First-principles data

BaPtAsO₆ in P312 | r²SCAN | magnetic moment: 0.11 μ_B/atom
Ba₂TiAs₃ in Cmcm | r2SCAN+rVV10 | magnetic moment: 0.00 μ_B/atom
Au₃O₄ in P2₁/c | r²SCAN | magnetic moment: 0.08 μ_B/atom
TlNpTaO₆ in Imma | r2SCAN+U | magnetic moment: 0.00 μ_B/atom
MnCo₂Ru in P4/mmm | r²SCAN | magnetic moment: 0.21 μ_B/atom
URu₂Zn₂₀ in Fd3̄m | r²SCAN | magnetic moment: 0.10 μ_B/atom
CuMnIrO₆ in C2/c | r2SCAN+U | magnetic moment: 0.00 μ_B/atom
CeNi₉In₂ in P4/mbm | r²SCAN | magnetic moment: 0.00 μ_B/atom